[LAK on r²SCAN geometries] amorphous In-Ga-Zn-O (In:Ga:Zn = 2:3:1), O atom (bonded to 2 Ga and 1 Zn; to 2 Ga and 2 Zn without the defect; 3.72 Å from the defect) at interstitial H (charge -1; as a hydroxyl; nearest metals Zn at 2.3 Å, Ga at 2.5 Å, In at 2.7 Å, In at 3.0 Å and Ga at 3.1 Å) (remark: such values missed their lab check; a learned potential made the glass; it may ionize in a larger cell; metals trap two of the electrons, and in HSE06 such forms are almost never as stable as charge +1; includes a lasting rearrangement of the glass): C_Q(¹⁷O) = 5.34 MHz
[LAK on r²SCAN geometries] Cd-substituted 4H-SiC (P63mc, 6.25% of Si atoms replaced, dopant density 3.0×10²¹ cm⁻³), ordered neutral h-site dopants, 4 C neighbors, undoped-host lattice (r2SCAN), site sym. 3m, w/o SOC (remark: not checked against measurements; another form is close in energy, and other methods may prefer it): total magnetization per dopant atom = 0.30 Bohr magnetons, on-site magnetic moment of cadmium = 0.04 Bohr magnetons, magnetic moment on the ligands of Cd = 0.15 Bohr magnetons
[r²SCAN on HSE06 geometries] β-Si3N4 in P63/m, Mg on Si's site next to P on Si's site, charge 0, spin 1/2, about C1 symmetry, nucleus: Si with 4 N at 1.72 to 1.74 Å, 1.74 Å from the atom with the most spin, mean of 2 alike: Voronoi atomic spin population ρ = 0.001 electrons
[DD-RSH-CAM] ordered Ga0.75Al0.25P in P-43m, Rh on the Ga site (RhGa), ordered alloy (remark: a charge may not be stable): max. stable charge state q = 2 e, lowest stable charge state q = -2 e
[r2SCAN] diffusion of the interstitial H along the coincidence interface of tetragonal WSi2(110) with Ta-terminated WC-type TaN(0001), matched at 4:9 surface cells, rotated by 0.2°, TaN strained by 3.1% and 2.3% (remark: this method missed its lab check; an idealized interface): migration barrier along [-111] = 0.74 eV, migration energy barrier for the in-plane direction perpendicular to [-111] = 0.74 eV, lowest-direction migration energy relative to bulk = 0.43 eV, migration barrier in the easiest direction minus the bulk's, plus the segregation energy = -1.00 eV
[r²SCAN+rVV10] α-cristobalite SiO2(101) with 4.9 single silanols per nm², reaction O-H* + Mg(EtCp)2 → O-Mg(EtCp)* + EtCpH (first ligand exchange), 1.63 nm² cell: highest occupied level of the slab relative to the vacuum level before the reaction = -8.31 eV, slab LUMO energy relative to vacuum before the reaction step = -1.60 eV, ε_HOMO of the product slab relative to the vacuum level after removal of any volatile product = -5.99 eV, slab LUMO energy relative to vacuum after the reaction step (any gaseous product removed) = -1.43 eV
[ωB97X-D3(BJ)] gas-phase ligand exchange SiH3N(CH3)2 + Si(CH3)3(N(CH3)2) → SiH2(N(CH3)2)2 + SiH(CH3)3: interatomic distance R(Si-N) of the newly created bond in the first product = 1.71 Å, BO_Mayer(Si–N) of the new bond in product 1 = 1.12, q_Si (Hirshfeld, product 1) = 0.38 e, length of the newly formed Si–H bond in the second product = 1.49 Å, MBO(Si–H) for the new bond in the second product = 0.94, charge on the silicon centre in the second product by Hirshfeld partitioning = 0.36 e
[a mean-field microkinetic model on optB88-vdW//rev-vdW-DF2 (worse than guessing on published processes)] thermal ALD of MoSi2 with MoCl4 precursor followed by SiH3N(CH3)2 co-reactant on MoSi2(10-11) (hexagonal phase, Si termination), doses: 10 Pa for 2 s then 100 Pa for 10 s, with 5 s purges (remark: this model missed its lab check; some by-products' volatility is assumed; saturation is unsure, as dense layers rebuild the surface; self-limited growth, off the film's composition, with solid C favoured; not yet steady): net GPC (Mo, 200 °C) = 0.54 atoms/nm², net GPC (Si, 200 °C) = 0.19 atoms/nm²
[PBEsol on rescaled r²SCAN geometries] Mo in Im-3m, Mn_Mo–Mn_Mo defect pair, 108-site supercell, 2.78 Å apart, on lattice sites 2.73 Å apart, sharing no host neighbours, parallel moments (remark: the same calculation in r2SCAN missed its lab check on indium's pairs in Cu and Ag; the functionals find different magnetic states): binding energy (positive for attraction) = 0.106 eV
[PBEsol on r²SCAN geometries] bare buckled-dimer Si(100)-p(2×2) + H (6.8 nm⁻²), recoil ejection of SiH from the surface, whole SiH group kicked along the outward surface normal, 3 Si–Si bonds to the surface, group's Si atom 1.40 Å below the topmost atom, 1.18 nm² cell, 0 K (remark: the same calculation in r2SCAN missed its lab check on differences between elements' cohesive energies): frozen-geometry removal energy E_rem of neutral SiH = 7.16 eV
[RPBE on r²SCAN geometries] Ga at an Ti site in a-Ti42Si8N50, averaged over the different sites (remark: not checked against measurements; a learned potential made the glass; sites were chosen for an easy hop of the host's atom): jump barrier into an adjacent titanium vacancy = 0.54 eV
[harmonic transition-state theory on rev-vdW-DF2] MoF5(ads) → MoF4(ads) + F(ads) on Si-terminated Mo3Si(110), CH3-precovered at 5.9 nm⁻², lateral cell area: 1.35 nm² (remark: this method missed its lab check on clean surfaces' barriers; the layer rearranges into a higher form than its reference, and a lower one may exist; the surface itself rearranges; may be too fast, as any rise to the separated fragments isn't counted; further bonds break past the saddle): log10 of the forward rate constant in s⁻¹ at 200 °C = 9.7, log10 of the forward rate constant in s⁻¹ at 300 °C = 10.3, log10 of the forward rate constant in s⁻¹ at 400 °C = 10.7
[r2SCAN] TaN in P-62m, Y diffusing by the vacancy mechanism, substituting for Ta, as a complex with a vacant Ta site: Bader charge on Y at the saddle point = 1.75 e, magnetic moment of Y at the transition state = 0 Bohr magnetons, relaxation volume at the saddle point = 6.1 Å^3, shortest Y-N interatomic distance at the saddle point = 2.26 Å, shortest Y-Ta interatomic distance at the saddle point = 2.94 Å
[RPBE ΔSCF on r²SCAN+rVV10 geometries] bare Ir(111), surface Ir atom (bonded to 9 Ir, and to C of the adsorbate; 0.2 Å above the adsorbate-free surface's top heavy atom) beside the adsorbed product of the step Ni(CO)4 → Ni(CO)3* + CO*, coverage 0.98 per nm² (remark: its lab check passed, but had no case like this; the product may have lower forms): Ir 4f7/2 core-level binding energy (CLBE, Fermi-level reference, aligned to one measured peak) = 60.99 eV, iridium 4f7/2 core-electron binding energy shift (ΔCEBE) from the same level in the substrate = 0.18 eV
[r2SCAN] Cl dopant at the O site of amorphous Ga-Zn-O with cation ratio Ga:Zn = 2:1, where the removed O had bonds to Ga (1.94 and 2.13 Å) and Zn (1.97 and 1.98 Å) (remark: a learned potential made the glass; not checked against measurements; one site in one model): O-vacancy filling reaction energy vs. ½Cl2 (q_empty = 0, q_filled = +1, EF at CBM, favorable below zero) = -2.35 eV, O-vacancy filling reaction energy vs. ½Cl2 (q_empty = +2, q_filled = +1, EF at CBM, favorable below zero) = -2.59 eV
[HISS] zinc-blende Si0.5Ge0.5, H-O pair (H_i–O_i), ordered-alloy cell, spin magnetization 0 μB with defect charge +1 and 1 μB with defect charge 0, defect charge 0 taken in a metastable atomic arrangement (remark: one charge is never the lowest (negative U); one charge would lose its carrier to a band; depends on the cell's size; such barriers missed their lab check, and real ones can be far lower): classical electron capture barrier at charge +1 from the configuration coordinate diagram = 0.01 eV, Marcus electron-capture barrier, q = +1 = 0.01 eV
[r²SCAN on r²SCAN+rVV10 geometries] fluorinated monoclinic HfO2(-111), with 18.3 F per nm², Cl atom (bonded to Al; one of 2 alike) of intact adsorbed AlCl3, coverage 0.76 per nm² (remark: the surface is metastable, as it has a lower form; a bond of the surface opens): Bader effective charge of chlorine in the ground state = -0.78 e, final-state partial charge on Cl from Bader analysis, including the charge of the core hole = 0.06 e, extra electrons in the adsorbate's Bader volumes with the core hole relative to the ground state (overestimate of charge transfer) = 0.09
[r²SCAN + T-matrix and Boltzmann transport] beta-SiC, Cu on the C site (CuC), 1 × 10²⁰ cm⁻³ defects in the +2 charge state, 1 unpaired electron each, excluding scattering by free carriers (remark: this method missed its lab check on dopants that give free carriers; leaves out scattering by the defect's spin or reorientation; may not be converged in the phonon mesh; rough, as its electronic state depends on the k-points): lattice thermal conductivity κL at room temperature in the mass-only approximation for defect scattering = 256 W m⁻¹ K⁻¹
[DD-PBE0] Cl_O defect in amorphous InGaZnO4, O site originally coordinated by Ga (1.82 Å), Zn (2.01 Å) and In (2.11 Å) (remark: a learned potential made the glass; not checked against measurements; one site in one model): Fermi level, counted upwards from the conduction band minimum, at which the ion takes two electrons and parts into a neutral O vacancy and a distant ion (charge +1) = -0.02 eV
[r²SCAN ΔSCF on r²SCAN+rVV10 geometries] bare monoclinic ZrO2(-111), Si atom (in SiH3; bonded to 3 H, and to O of the surface) of reacted SiH3Cl (split into SiH3 (on O) and Cl (on Zr)), coverage 0.75 per nm² (remark: its lab check passed, but had no case like this; other products may be lower): Si 2p3/2 core-level binding energy (CLBE, from the surface's pre-adsorption vacuum level, aligned to one measured peak) = 106.37 eV
[r²SCAN+rVV10] polar orthorhombic (Pca21) Hf0.5Zr0.5O2 with Sr on 3.12% of the cation sites and compensating vacancies on 1.56% of the O sites, (111) film, +2% biaxial strain, one Zr16Hf15SrO63 SQS (remark: not checked against measurements): computed VBM–CBM gap (counting any defect levels) = 4.03 eV
[r²SCAN+rVV10] hydroxylated β-Ga2O3(010), with 5.8 terminal OH and 5.8 bridging OH per nm², reaction O-H* + GaMe2Cl → O-GaMeCl* + CH4 (first ligand exchange), 1.37 nm² cell: transition-state interatomic distance of the H–C bond made in the reaction = 1.34 Å, transition-state interatomic distance of the Ga–O bond made in the reaction = 2.17 Å, d(O–H) at the TS (bond cleaved) = 1.33 Å, d(Ga–C) at the TS (bond cleaved) = 2.18 Å, lower bound on ν‡ (imaginary mode, absolute value) = 1086 cm-1
[r²SCAN-D4/SMD//B3LYP-D4] rupture of the Si–N linkage upon HF2⁻ attack on Si(OH)3–NH2 (a molecular model of silicon nitride) in aqueous media, associative attack at 1 molar etchant, with 6 more water molecules included explicitly (remark: this method missed its lab check; ωB97M-V's Si-N barriers are far below those from measured etch rates): largest free energy barrier at 25 °C measured from the reactants or any preceding minimum = 26.6 kJ mol⁻¹, log10 k (Eyring, per bond, k in s⁻¹, 25 °C, 1 M etchant) = 8.1
[RPBE] GaSb in F-43m, in tension along [221], other stresses relaxed (remark: not checked against measurements): critical engineering strain εc at peak tensile stress = 17.5 %
[transition-state theory on ωB97M-V//r²SCAN+rVV10] (111) face of β-PbF2, ligand transfer F* + SiHCl(CH3)2 → Cl* + SiHF(CH3)2, which hands Cl to a top Pb atom (originally bonded to 7 F), A = 1.35 nm² per surface cell (remark: r2SCAN+rVV10 missed its lab check on barriers): log10 of the reaction rate per free site (s⁻¹) from the gas at 1 Torr and 150 °C = -0.6, log10 of the reaction rate per free site (s⁻¹) from the gas at 1 Torr and 250 °C = -0.4, log10 of the reaction rate per free site (s⁻¹) from the gas at 1 Torr and 350 °C = -0.3, log10 of the rate constant (s⁻¹) from the adsorbed state at 150 °C = 6.0, log10 of the rate constant (s⁻¹) from the adsorbed state at 250 °C = 7.0, log10 of the rate constant (s⁻¹) from the adsorbed state at 350 °C = 7.8
[rev-vdW-DF2] hexagonal-phase La2O3(0001), bare, band of the antisymmetric deformation of CH3 bonded to N (mixed with the umbrella of CH3 bonded to N; 4 modes per cell) at the reacting site after the step SiMe3(NMe2) → SiMe3* + NMe2*, A_cell = 1.2 nm² (remark: not checked against measurements; the product may have lower forms): IR intensity per cell from the dynamic dipole normal to the surface = 0.9 km/mol
[DD-PBE0 on HSE06 geometries] ordered Hf0.5Zr0.5O2 in Pc, Y-Y pair (YZr–YZr), polar orthorhombic phase, Hf and Zr in alternate (001) planes, charge -1, spin 1/2, about C1 symmetry, nucleus: Hf with 7 O at 2.05 to 2.21 Å, 2.17 Å from the atom with the most spin (remark: this charge is never the stable one; the isotropic part lacks core polarization): ¹⁷⁷Hf isotropic hyperfine parameter a_iso = -18.9 MHz, ¹⁷⁷Hf anisotropic hyperfine parameter b (A∥ = a + 2b) = 0.62 MHz
[optB86b-vdW on r²SCAN geometries] TiTaN2 in I41/amd, Ge on the N site (GeN), ordered alloy (remark: not checked against measurements): E_sol(Ge) vs. bulk Ge and N2 = 6.59 eV
[HSE06//r²SCAN+rVV10] initially bare MgO(100), after adsorbing 8.5 HCl per nm², reaction HCl(g) → HCl(surface, split or whole), 1.41 nm² cell (remark: not checked against measurements; a rebuilt layer, which a real surface needn't reach): interval-averaged reaction energy (coverage from 5.7/nm² to the current coverage) = -1.17 eV
[HSE06] Si2N2O in Cmc21, Al-vacancy pair (AlSi–VN), ground-state structure at each charge state q (remark: not checked against measurements): relaxation volume of the defect with charge 0 = -0.3 Å^3, dE_f/dε for biaxial strain in the (001) plane, tension positive, q = 0 = -42 meV/%, formation energy change per unit tensile strain under [100] uniaxial stress, defect charge 0 = -29 meV/%
[PBEsol ΔSCF on r²SCAN+rVV10 geometries] bare C54-TiSi2(001), surface Ti atom (bonded to 8 Si, and to F of the adsorbate; 0.1 Å above the adsorbate-free surface's top heavy atom; one of 3 alike) beside reacted TaF5 (split into F4Ta (on Si and Ti) and F (on Ti)), coverage 0.64 per nm² (remark: its lab check passed, but had no case like this; the thin slab distorts; the surface is metastable, as it has a lower form; its calibration, in a metal, may not carry over; other products may be lower): Ti 2p3/2 core-level binding energy (CLBE, Fermi-level reference, aligned to one measured peak) = 454.12 eV
[r²SCAN on HSE06 geometries] wurtzite AlN in P63mc, Zn on Al's site next to a vacancy of Al, charge -1, spin 3/2, about Cs symmetry, nucleus: N with 2 Al at 1.83 to 1.84 Å and 1 Zn at 1.97 Å, with the most spin (remark: in a test radical the isotropic part was over 25% off the all-electron value): a_iso(¹⁴N) = 17.8 MHz, ¹⁴N anisotropic hyperfine constant b (A∥ = a + 2b) = 11.6 MHz